{"compound": "C3 Ge1 Pb4", "space_group": "No. 115", "system": "-1.5% biaxial strain parallel to (001)", "method": "r2SCAN", "remark": "doubtful", "DOS within ~0.2 eV of EF [states/eV per atom]": 0.161}
{"compound": "CsCl-type silver fluoride", "method": "PBEsol", "remark": "doubtful", "DOS within ~0.2 eV of EF [states/eV per atom]": 0.147}
{"compound": "Hf2 N4 Ti1 Zr1", "space_group": "No. 10", "system": "+2% biaxial strain parallel to (001)", "method": "PBEsol", "DOS within ~0.2 eV of EF [states/eV per atom]": 0.362, "energy relative to the unstrained structure [meV atom⁻¹]": 12.16, "mean biaxial stress (tension positive) [GPa]": 9.238}
{"compound": "Hf2 P1", "space_group": "No. 189", "system": "with the lattice vectors of Ti2P", "method": "RPBE", "DOS within ~0.2 eV of EF [states/eV per atom]": 0.520}
{"compound": "CsCl-type LuHg", "method": "PBE", "DOS within ~0.2 eV of EF [states/eV per atom]": 0.692, "⟨vF⟩ [10⁵ m/s]": 5.075, "free-carrier plasma energy averaged over all directions [eV]": 5.077, "directionally averaged resistivity–mean free path product [10⁻¹⁶ Ω m²]": 12.00}
{"compound": "AuCdSn2", "space_group": "P-3m1", "system": "+1.5% biaxial strain in the (10-10) plane", "method": "PBEsol", "DOS within ~0.2 eV of EF [states/eV per atom]": 0.372, "energy relative to the unstrained structure [meV atom⁻¹]": 2.283, "mean biaxial stress (tension positive) [GPa]": 1.095}
{"compound": "A15 V3Pt", "system": "under uniaxial strain of +3% in the [001] direction", "method": "PBE", "DOS within ~0.2 eV of EF [states/eV per atom]": 1.397, "energy relative to the unstrained structure [meV atom⁻¹]": 12.26, "axial stress under uniaxial loading (tensile positive) [GPa]": 9.412}
{"compound": "W3Mo2N5", "space_group": "Amm2", "method": "PBEsol", "DOS within ~0.2 eV of EF [states/eV per atom]": 0.510}
{"compound": "Ge7C", "space_group": "P3m1", "system": "-0.8% biaxial strain in the (0001) plane", "method": "r2SCAN", "remark": "doubtful: the k-mesh, or the interpolation on it, may be too coarse", "DOS within ~0.2 eV of EF [states/eV per atom]": 0.064}
{"compound": "Cu1 Ni2 Sn1", "space_group": "No. 216", "method": "PBE", "DOS within ~0.2 eV of EF [states/eV per atom]": 0.578, "⟨vF⟩ [10⁵ m/s]": 5.978}
{"compound": "Ag2 Au1 Pd1", "space_group": "No. 25", "system": "-1% biaxial strain parallel to (001)", "method": "PBE", "remark": "doubtful: the k-mesh, or the interpolation on it, may be too coarse", "DOS within ~0.2 eV of EF [states/eV per atom]": 0.303, "⟨vF⟩ [10⁵ m/s]": 9.298}
{"compound": "Hg1 Ti3", "space_group": "No. 223", "system": "with the lattice vectors of Ti3Ir", "method": "r2SCAN", "DOS within ~0.2 eV of EF [states/eV per atom]": 0.698}